{"formula": "indium oxychloride", "sg": "Pmmn", "case": "(001)-oriented surface, against: CdTe", "xc": "band alignment (HSE06, as a correction to r²SCAN+rVV10)", "E_CBM − E_CBM(CdTe) at the HSE06 level [eV]": -0.65, "HSE06 valence band offset (hole barrier) from CdTe [eV]": 3.02, "HSE06 min(CBO, VBO) vs. CdTe [eV]": -0.65}
{"formula": "PbYCuS3", "sg": "Pnma", "case": "(010) surface, against: CdTe", "xc": "band alignment (HSE06, as a correction to r²SCAN+rVV10)", "E_CBM − E_CBM(CdTe) at the HSE06 level [eV]": 1.44, "HSE06 valence band offset (hole barrier) from CdTe [eV]": -0.53, "HSE06 min(CBO, VBO) vs. CdTe [eV]": -0.53}